| crystal | symmetry | case | functional | result |
|---|---|---|---|---|
| monoclinic Mg$_3$Zn$_2$CdO$_6$ | Pm | - | DFT (r2SCAN) | volume 12.5 Å³/atom |
| rhombohedral Mg$_2$LaTaO$_6$ | R$\bar{3}$ | biaxial ε$_∥$ = -1%, (0001) plane | DFT (PBEsol) | volume 12.6 Å³/atom |
| monoclinic Cu$_2$In$_3$ | C2/m | at p = 7.5 GPa | DFT (PBEsol) | density of states within about 0.2 eV of the Fermi level 0.324 states/eV per atom |
| tetragonal ordered Si$_{0.5}$Ge$_{0.5}$O$_2$ | I4$_1$md | -1% uniaxial strain parallel to [001] | PET-MAD-S 1.6 (machine-learned potential) | volume 8.5 Å³/atom |